Simulation summary

| formula | system | theory | remark | common logarithm of the reaction probability per surface collision from the gas phase at 300 °C, layer blocking not included |
|---|---|---|---|---|
| HCHO* → HCO* + H* on Ru(0001) at a TMM precoverage of 2.9 nm⁻² | 1.02 nm² cell, tmm: trimethylenemethane | harmonic transition-state theory on RPBE//rev-vdW-DF2 | any barrier to entering the layer is left out | -7.3 |
| decomposition of surface-bound MoOCl<sub>4</sub> to surface-bound MoCl<sub>4</sub> and O on Mo(321) with 7.2 coadsorbed CH<sub>3</sub> per nm² | 1.11 nm² surface supercell | harmonic transition-state theory on optB88-vdW//rev-vdW-DF2 | the same calculation in rev-vdW-DF2 missed its lab check on clean surfaces' barriers; the barrier may be too high, as the path starts above the reactants' lowest state; the layer rearranges into a higher form than its reference, and a lower one may exist; the search may have missed a lower arrangement of the layer; any barrier to entering the layer is left out; may be too fast, as any rise to the separated fragments isn't counted | 0.0 |
| the reaction H2O2* → 2 OH* on Ir(111) precovered with 9.7 O per nm² | 1.03 nm² cell | harmonic transition-state theory on RPBE//rev-vdW-DF2 | a structure isn't fully relaxed; the layer rearranges into a higher form than its reference, and a lower one may exist; the search may have missed a lower arrangement of the layer; any barrier to entering the layer is left out | -8.7 |